First-principles data

Formula; Symmetry; Functional; Remark; Energy of mixing from PbCd3TeSSe2 and PbMg3TeSSe2 in the Cm structure [meV/atom]
PbMgCd2TeSSe2; P1; r2SCAN+rVV10; doubtful: it includes the strain energy of another functional's geometry; -0.262
PbMg2CdTeSSe2; P1; DFT-HSE06; doubtful: it includes the strain energy of another functional's geometry; 0.805